Within HSE06 hybrid DFT, an O vacancy near the interface of amorphous Al2O3 on β-Ga2O3(-201) (3.4 Å into the amorphous Al2O3 from interface 2, at a site bonded to 3 Al) (remark: one site in one model) is found to have a net spin polarization N↑ − N↓ in charge state 0 of 0.00 μB and a R_min(Al-Al) across the vacancy (charge 0) of 2.71 angstrom.

Within PBE0-D3(BJ), the gas-phase reaction BMe(NH2)2 → BMe(NH2) + NH2 (remark: not checked against measurements) is found to have a bond dissociation enthalpy, ΔH_298 of 518.6 kJ/mol and a ΔS of reaction at T = 298 K and p = 1 bar of 169 J/(mol K).

Within PBEsol ΔSCF on r²SCAN+rVV10 geometries, an O atom (bonded to H and C; donating an H bond to O) of intact adsorbed CF3COOH on Al2O3(0001) (α phase, clean surface) (at a coverage of 0.73/nm²) (remark: not checked against measurements; at best metastable, as a reacted form is lower; a bond of the surface opens) is found to have an O 1s binding energy shift relative to O bonded to H and C in gas-phase CF3COOH of -3.98 eV.

An O atom (neighbours Ga at 1.85 Å (which has 4 O), Ga at 1.96 Å (5 O), In at 2.09 Å (6 O)) in a-InGaZnO (In:Ga:Zn = 2:2:1) (quenched structure 6, no defects) was studied in HSE06 ΔSCF on r²SCAN geometries (remark: not checked against measurements; a learned potential made the glass), where its ΔBE(O 1s) relative to the O mean in the defect-free film equals -0.05 eV.

The reaction Ru(EtCp)(NC4H4) → C11H12NRu* + H* (by C-H scission; Ru(EtCp)(NC4H4) = (ethylcyclopentadienyl)(pyrrolyl)ruthenium) on bare W(110) (1.13 nm² cell) was studied in r²SCAN+rVV10, where its dTS(C–H) of the bond cleaved in the reaction equals 1.45 angstrom, its lower limit on the imaginary-mode wavenumber at the TS equals 983 cm^-1 and its zero-point correction to the activation energy measured from the separated reactants equals -0.27 eV.

An O atom (bonded to 3 In and 1 Zn; 3.63 Å from the defect) at interstitial H (charge +1; as a hydroxyl; nearest metals Zn at 2.3 Å, Zn at 2.5 Å, In at 2.7 Å, Zn at 2.7 Å and In at 2.9 Å) in amorphous ternary oxide containing indium and zinc in a mole ratio of 1 to 1 was studied in r2SCAN meta-GGA (remark: not checked against measurements; a learned potential made the glass; includes a lasting rearrangement of the glass; without the cell's charged background, about 0.2 eV higher per unit of positive charge; with the core hole its sign may differ), where its O 1s binding energy shift without final-state effects, relative to the O average in the defect-free film equals 0.17 eV and its ΔEB(O 1s, initial state) with respect to the same site in the defect-free cell equals -0.07 eV.

Within r²SCAN+rVV10, oxygen at an interstitial site (O_i) in h-BN in P63/mmc (remark: the spin is unsure; a lower state may be missing) is found to have a number of unpaired electrons (q = 0) of 0.0, a number of unpaired electrons (q = -1) of 1, a number of unpaired electrons (q = -2) of 0.0 and an O local moment for q = -1 (PAW sphere) of 0.48 μB.

Pca2_1 ZrO2:Sn with 3.12% Sn on the cation sublattice and 1.56% uncompensated O vacancies on the O sublattice (zero stress, one Zr31SnO63 special quasirandom structure (SQS)) was studied in r2SCAN meta-GGA (remark: not checked against measurements), where its unit-cell edge length a equals 5.298 angstrom, its lattice constant b equals 5.065 angstrom and its c equals 5.107 angstrom.